Simulation summary

[rev-vdW-DF2] Al3Rh2 (space group P-3m1), (0001) face, 10.2 Å thick film: work function φ = 4.65 eV
[GGA-PBEsol] Cu2NiRh (space group C2/m), (010) face, 3.8 Å thick film: work function φ = 4.55 eV
[BEEF-vdW] Al3Cu2Sr4 (space group C2/m), (110) face, 7.8 Å thick film: work function φ = 2.69 eV
[GGA-PBEsol] InPd2Y2 (space group P4/mbm), (100) face, 3.8 Å thick film: work function φ = 3.19 eV